an O vacancy with added NH near the interface of amorphous Al2O3 on amorphous InGaZnO4, 0.7 Å into the amorphous InGaZnO4 from interface 2 / hybrid DFT (HSE06) (remark: one site in one model; the passivant doesn't stay bonded at the defect; this method missed its lab check) / a_iso (14N, atom with the most spin, q = +3) 32.7 MHz